Calculated properties

Calculations on the reaction 5/2 AlH3(N(CH3)3)(g) + 1/4 [CuCl]4(g) → CuAl2(s) + 1/2 AlHCl2(g) + 5/2 N(CH3)3(g) + 7/2 H2(g) with rev-vdW-DF2 (remark: this method missed its lab check, putting depositions too far uphill) yield an electronic reaction energy of -1.42 eV, a reaction free energy with each gas at 1 bar (200 °C) of -3.69 eV, a reaction free energy with each gas at 1 bar (300 °C) of -4.13 eV and a reaction free energy with each gas at 1 bar (400 °C) of -4.58 eV.

With r2SCAN, we obtain for V_OH defect (one H inside an O vacancy) in a-In-Ga-Sn-O with In:Ga:Sn = 1:1:1 (site-averaged value) (remark: a learned potential made the glass; not checked against measurements; the RPA puts such levels lower in energy; some of its traps are shallow in r2SCAN, and may ionise in a larger cell; at some sites another trap is over 1 eV lower) a transition level below conduction band (+1/-1) of -0.90 eV and a transition level below conduction band (+1/-1, after any downhill hop at each charge) of -1.04 eV.

Calculations on interstitial Co in zinc-blende GaAs (F-43m) (charge +1, spin 1, about Td symmetry, nucleus: Co with 4 Ga at 2.57 Å and 6 As at 2.83 Å, part of the defect and with the most spin) with PBEsol on HSE06 geometries yield a net spin on the atom (in its Voronoi cell) of 1.640 electrons.

Calculations on subsurface interstitial S under the ferromagnetic Co(0001) surface (2.1 S/nm², most stable site at a depth of 2.15–4.3 Å) with BEEF-vdW on rescaled rev-vdW-DF2 geometries (remark: the same calculation in rev-vdW-DF2 missed its lab check on pure metals; metastable, as a structure with a displaced host atom lies lower) yield an absorption energy (S taken from gaseous H2S minus H2, negative if exothermic) of 2.59 eV and an energy relative to S on the surface of 4.41 eV.

With RPBE on r2SCAN+rVV10 geometries, we obtain for one W atom on free-standing pristine hexagonal bilayer SiO2 (remark: not checked against measurements; the top is a crossing of two electronic states; a lower site may be missing; assumes that the spin changes freely) a barrier to pass through the sheet from its deepest site of 2.47 eV.

With G0W0@ωB97X-D3(BJ)//ωB97X-D3(BJ), we obtain for gaseous PdF3 (name: palladium trifluoride) (remark: not checked against measurements) a binding energy of occupied level 1 (counted from the highest, with levels of like energy grouped) of 12.7 eV, a binding energy of occupied level 2 (counted from the highest, with levels of like energy grouped) of 13.1 eV, a binding energy of occupied level 3 (counted from the highest, with levels of like energy grouped) of 13.2 eV, a binding energy of occupied level 4 (counted from the highest, with levels of like energy grouped) of 13.4 eV, a binding energy of occupied level 5 (counted from the highest, with levels of like energy grouped) of 14.3 eV and a binding energy of occupied level 6 (counted from the highest, with levels of like energy grouped) of 14.3 eV.

With HSE06-D3(BJ)//r2SCAN+rVV10, we obtain for the etch step (*O)3Si(OCH3) + HF(g) + NH3(g) → (*O)2SiF(OCH3) + *OH + NH3(g) (HF breaking the Si-O back bond, with NH3 as the proton's relay) on α-cristobalite SiO₂(101) surface with 4.9 OCH₃ groups per nm² (1.63 nm² surface cell) (remark: not checked against measurements) a co-adsorption energy of both molecules before reaction (negative if bound) of -1.05 eV, a reaction energy (from the separated reactants to the separated products) of 0.50 eV, a reaction energy (from the separated reactants to the separated products, at the best site found) of -0.27 eV and a reaction energy (from the separated reactants to the adsorbed products, before desorption) of -0.03 eV.

With rev-vdW-DF2, we obtain for Pt(PF₃)₂ on Si-terminated PtSi(011) (cell axes b < a < c) pre-covered with 10.1 Si/nm² (surface cell area 1.58 nm²) a shortest bond from adsorbate Pt to surface Si of 2.41 Å, a longest Pt-P bond length within the adsorbate of 2.27 Å and a longest F-P bond length within the adsorbate of 1.59 Å.

With PBEsol on HSE06 geometries, we obtain for a defect pair of indium substituting for gallium and calcium substituting for gallium in β-Ga₂O₃ (C2/m) (charge +1, spin 1, on the Ga site with 6 O at a mean 2.00 Å and the Ga site with 6 O at a mean 2.00 Å, about C1 symmetry, nucleus: Ga with 6 O at 1.92 to 2.08 Å, 2.08 Å from the atom with the most spin) a quadrupole coupling eQVzz/h of ⁶⁹Ga of 13.0 MHz and a net spin on the atom (in its Voronoi cell) of -0.004 electrons.

With PBEsol, we obtain for the band of the Si-N stretch of NH2 bonded to Si (mixed with the motion of the slab's own bonds; 6 modes per cell) at the reacting site before the step N-MoF5* + NH3 → N-MoF4(NH2)* + HF (earlier: MoF6 binds at N-H and loses F as HF; one surface proton had also moved) on β-Si₃N₄(0001) with NH₂ and NH coverages of 6.0 and 6.0 nm⁻² (cell area 1.5 nm²) (remark: such values missed their lab check in r2SCAN+rVV10; less sure, as it couples to atoms that were held) a harmonic wavenumber (intensity-weighted mean) of 850 cm-1.

With PBEsol with a finer k-mesh on r2SCAN+rVV10 geometries, we obtain for a short-circuited Rh(111)/Hf₀.₅Zr₀.₅O₂(111)/Rh(111) capacitor with the film in the ferroelectric Pca2_1 phase (6 cation planes thick, ordered alloy, fcc Rh strained to fit the film, abrupt single-domain model, polarization counted from cubic fluorite, with 1/2 F added for each outermost cation at its top interface, at the bottom electrode) (remark: the same calculation in r2SCAN+rVV10 missed its lab check; rough, as the potential in the film isn't linear; includes any change in the interface's bonding) a change in the electron barrier on polarization switching (pointing away from the electrode minus toward it) of 0.04 eV.

With r2SCAN+rVV10, we obtain for a substrate-free film of 10 cation planes cut parallel to (110) from a halite-type GaN crystal (Fm-3m) ((2×2) surface cell of 50 Å², 5 H₂O adsorbed per side) (remark: not checked against measurements) a surface stress along the cell's 5.96 Å edge (positive if tensile) of -3.94 N/m, a surface stress perpendicular to the cell's 5.96 Å edge (positive if tensile) of -1.41 N/m and a magnitude of the shear surface stress along the cell's 5.96 Å edge of 0.01 N/m.

Calculations on the band of the symmetric Ga-O stretch of OH bonded to Ga and W (mixed with the bend of OH bonded to Ga and W; one mode per cell) at the reacting site after the step O-WF5* + H2O → O-WF4(OH)* + HF (earlier: WF6 binds at O-H and loses F as HF) on amorphous InGaZnO₄ surface model (OH coverage = 6.9 nm⁻²) (cell area 1.2 nm²) with rev-vdW-DF2 (remark: one small patch, and a learned potential made the glass; the product may have lower forms) yield a mean length of the stretching bonds of 1.977 Å.

Calculations on a parallel bilayer of GaSe-type AlSe on HfSe2 in AbC CaaC stacking (sites labeled bottom to top, uppercase for anions and lowercase for cations, strained to the same lattice parameter) with LDA (remark: not checked against measurements) yield an energy relative to AbC AbbA stacking of 67.96 meV per unit cell, an interlayer spacing between the facing atomic planes of 3.648 Å and an electrostatic potential step (vacuum above minus below) of 168.4 mV.

Calculations on the reaction Ni(CH2CHCH2)2* → Ni(CH2CHCH2)* + CH2CHCH2* on Ni-terminated δ-Ni2Si(100) (axes b < a < c) precovered with 5.7 Cl per nm² (1.05 nm² cell) with harmonic transition-state theory on RPBE//rev-vdW-DF2 (remark: the saddle has no imaginary mode on a rigid slab; close to its periodic image, so may depend on the cell's size; may be too fast, as any rise to the separated fragments isn't counted; the reactant is unbound in this method, so this means little) yield a log10 of the forward rate constant in s⁻¹ (200 °C) of 5.4, a log10 of the forward rate constant in s⁻¹ (300 °C) of 6.7 and a log10 of the forward rate constant in s⁻¹ (400 °C) of 7.6.

Calculations on polar orthorhombic (Pca21) HfO2 with Gd on 6.25% of the cation sites and compensating vacancies on 1.56% of the O sites ((001) film at +2% biaxial strain, one quasi-random Hf30Gd2O63 cell, uniform polarization reversal with oxygen crossing the cation planes, through Pbcm) with r2SCAN (remark: the same calculation in r2SCAN+rVV10 missed its lab check; real films switch at far lower fields) yield an intrinsic coercive field from the path's steepest slope (forward) of 18.4 MV/cm and an intrinsic coercive field from the path's steepest slope (backward) of 18.2 MV/cm.